Within r2SCAN, In3Fe [P4_2/mnm] is found to have a bulk modulus of 65 GPa.
Within r2SCAN, V2Bi24O41 [P222] is found to have a bulk modulus of 56 GPa.
Within r²SCAN+rVV10, thorium sesquiselenide [R-3m] is found to have a bulk modulus of 37 GPa.
Within r²SCAN+U, cobalt dioxide [C2/m] is found to have a bulk modulus of 130 GPa.
CdMgLi2P2 [P-4m2] was studied in r2SCAN, where its bulk modulus equals 58 GPa.
Within r²SCAN+rVV10, Ti8C3N4 [C2/m] is found to have a bulk modulus of 260 GPa.
Within r2SCAN, orthorhombic Y3Ge5 is found to have a bulk modulus of 78 GPa.
Ni4Ge3Si [P2_1/m] was studied in r2SCAN, where its bulk modulus equals 156 GPa.
Within r2SCAN, Al3FeMn2 [C2/m] is found to have a bulk modulus of 110 GPa.
Ba4Ge2Te5Se3 [P1] was studied in r²SCAN+rVV10, where its bulk modulus equals 29 GPa.
Within r²SCAN+U, NiCu2SiO5 [C2/m] is found to have a bulk modulus of 132 GPa.
Within r2SCAN, RhV6Si [Pm-3] is found to have a bulk modulus of 218 GPa.
cobalt(II) chromate [Cmcm] was studied in r²SCAN+U, where its bulk modulus equals 79 GPa.
Within r2SCAN, Au5Pd6Ge [Immm] is found to have a bulk modulus of 160 GPa.
L21 InZrPd2 was studied in r2SCAN, where its bulk modulus equals 152 GPa.
RuTb4Te [Pnma] was studied in r2SCAN, where its bulk modulus equals 61 GPa.
Gd4Te7 [Pban] was studied in r2SCAN, where its bulk modulus equals 55 GPa.
Within r²SCAN+rVV10, Sn2Hf5 [Cmcm] is found to have a bulk modulus of 115 GPa.
ThY2 [R-3m] was studied in r2SCAN, where its bulk modulus equals 46 GPa.
TiCu3Zn [Cmcm] was studied in r2SCAN, where its bulk modulus equals 148 GPa.
Within r2SCAN, Be2Si2AsP3 [C2] is found to have a bulk modulus of 96 GPa.
Within r2SCAN, NbPt6Ga [P4/mmm] is found to have a bulk modulus of 249 GPa.
Within r2SCAN, PtSc2Ge [P2_1/m] is found to have a bulk modulus of 112 GPa.
Hf3Sc4O12 [P-1] was studied in r2SCAN, where its bulk modulus equals 197 GPa.